formula, symmetry, system, theory, work function [eV]
Co1 Ge1 Ni1 Si1(1 1 0) surface, "P4mm, tetragonal", 8.9 Å thin film, DFT (LDA), 5.1